Simulation summary

With HSE06 on r2SCAN+rVV10 geometries, we obtain for tetragonal P42/nmc HfO2 with La and W substituting 12.5% and 6.25% of the cations, respectively (σ = 0, single SQS configuration, Hf26La4W2O64) (remark: the same calculation in r2SCAN+rVV10 missed its lab check; the tetragonal cell is distorted, and is tetragonal only on average) an energy relative to the polar orthorhombic Pca2_1 phase of -23.9 meV per formula unit. Calculations on a surface Ta atom (bonded to 5 N, and to C of the adsorbate; 0.6 Å below the adsorbate-free surface's top heavy atom) beside reacted hexafluorobutadiene (split into C4F2 (on N and Ta) and 4 × F (on Ta)) on clean, distorted cubic TaN(100) surface (0.65 nm⁻² coverage) with PBEsol ΔSCF on r2SCAN+rVV10 geometries (remark: its lab check passed, but had no case like this; the thin slab distorts; the surface is metastable, as it has a lower form; the slab is probably too thin, so it may be 0.4 eV off; other products may be lower) yield a Ta 4f7/2 BE shift from the substrate signal of -0.14 eV. With RPBE, we obtain for half-Heusler SnCuMg (remark: not checked against measurements) a squared intraband plasma frequency in energy units, ħ²ω_p² of 45.2 eV². With ωB97M-V//ωB97X-D3(BJ), we obtain for the gas-phase dissociative electron attachment e⁻ + Se(OMe)2 → Se(OMe) + OCH3⁻ (remark: not checked against measurements) a 0 K thermochemical threshold energy of 0.90 eV. With r2SCAN+rVV10, we obtain for the reaction HfCp(NMe2)3 → C11H22HfN3* + H* (by C-H scission; HfCp(NMe2)3 = (cyclopentadienyl)tris(dimethylamido)hafnium) at a full inhibitor layer of hexafluoroacetylacetone (enol) (bound by Hhfac → C5HO2F6* + ½ H2; 2.0 per nm²) on bare W(110) (1.48 nm² cell) (remark: not checked against measurements) a transition-state energy referenced to the reactants at infinite separation of -0.56 eV, a surface reaction barrier starting from the adsorbed state of 0.50 eV and a shift of the transition-state energy by the inhibitor, inhibited less uninhibited surface, each at its best site of 2.65 eV. With ωB97M-V/SMD//B3LYP-D4, we obtain for the process HF + Si(NH2)3(OSiF3) → SiF4 + Si(OH)(NH2)3 in the aqueous phase (solutes in molecular (undissociated) form, 1 M in pure water, implicit solvation only) (remark: checked against only a few measurements; the continuum hydrates HF too weakly) a Gibbs free energy of reaction at 25 °C of -1.8 kJ/mol and an Eel(products) − Eel(reactants) of 5.8 kJ/mol. With LC-ωPBE-D3(BJ)/SMD//B3LYP-D4, we obtain for the aqueous cleavage of the Ge-Si bond of Ge(SiH3)(OH)2-SiH3 (a cluster model of SiGe) by water (helped by F⁻) (3 further explicit waters, etchant at 1 mol/L, associative path) (remark: this method missed its lab check; the change with temperature is unreliable; ωB97M-V's barriers for Ge and SiGe are far above those from measured etch rates) a base-10 logarithm of the per-bond Eyring rate in s⁻¹ at 80 °C and an etchant concentration of 1 mol L⁻¹ of -10.9. Calculations on aluminum incorporated on the molybdenum sublattice (Al_Mo) in Mo2N (space group I41/amd) (element-rich limits at μi = μi(pure element) or where a vacancy formation energy reaches zero, other compounds neglected) with PBEsol on r2SCAN geometries (remark: not checked against measurements; the host's order may not be its lowest; the perfect host can distort, which makes this less sure; may not be converged with the cell's size) yield a dissolution energy of Al from bulk Al (Mo-rich) of -0.77 eV and a dissolution energy of Al from bulk Al (N-rich) of -1.06 eV. Calculations on the reaction N-H* + SiMe3(NMe2) → N-SiMe3* + HNMe2 (SiMe3(NMe2) = (dimethylamino)trimethylsilane) on amorphous Si3N4, surface groups: 4.3 NH2/nm² + 4.3 NH/nm² (1.16 nm² supercell) with ωB97M-V//r2SCAN+rVV10 (remark: not checked against measurements; its edge-sharing tetrahedra may be unusually reactive; one patch of a glass that a learned potential made; the slab has a lower form) yield a reaction energy from the separated reactants to the adsorbed products of -0.99 eV, a reaction energy from the separated reactants to the separated products of -0.44 eV and a reaction energy for desorption of the gaseous product of 0.55 eV. Calculations on gaseous NiF (name: nickel monofluoride) with binary-encounter-Bethe (BEB) theory on Hartree-Fock orbitals with an ωB97M-V threshold (remark: not checked against measurements; Hartree-Fock's electronic state may differ from DFT's) yield a total electron ionization (EI) cross-section maximum of 4.09 Å² and a peak position of the electron-impact ionization cross section of 104 eV. With B2GP-PLYP-D3(BJ)//ωB97X-D3(BJ), we obtain for the gas-phase dissociative electron attachment e⁻ + EtCOMe → CH3CH2CO⁻ + CH3 (parent molecule: 2-butanone) (remark: not checked against measurements) a 0 K thermochemical threshold energy of 3.18 eV. Calculations on an O atom (bonded to 2 In and 2 Ga; 3.70 Å from the defect) at interstitial H (charge -1; as H on metal; nearest metals In at 1.8 Å, In at 2.2 Å, Ga at 2.3 Å, In at 2.6 Å and Ga at 3.5 Å) in In-Ga-O in the amorphous phase (In:Ga at. ratio 2:1) with LAK on r2SCAN geometries (remark: such values missed their lab check; a learned potential made the glass; usually not the lowest form at this charge) yield a C_Q (e²qQ/h) of ¹⁷O of 2.58 MHz.